DFT results

[BEEF-vdW on rescaled rev-vdW-DF2 geometries] Br-doped stepped Ir(211) (one substitutional dopant in the top plane), Br moves off-site on relaxation (remark: the same calculation in rev-vdW-DF2 missed its lab check on pure metals): ΔE for host + HBr(g) → host with Br replacing one Ir + ½ H₂(g) + Ir(s) = -1.21 eV, energy change on moving the impurity to this site from an equivalent site 4.6 Å below the surface = -6.18 eV
[harmonic transition-state theory on optB88-vdW//rev-vdW-DF2] reaction H2* → 2 H* on Si-terminated CoSi2(111) precovered with 16.1 Si per nm², surface cell area 1.12 nm² (remark: the same calculation in rev-vdW-DF2 missed its lab check on clean surfaces' barriers): 200 °C forward rate constant, log10(k/s⁻¹) = 1.5, 300 °C forward rate constant, log10(k/s⁻¹) = 2.8, 400 °C forward rate constant, log10(k/s⁻¹) = 3.7, log10 of the reverse rate constant in s⁻¹ at 300 °C, per site at unit coverages = 0.0, log₁₀ of the surface reaction probability per collision from the gas phase at 300 °C = -8.3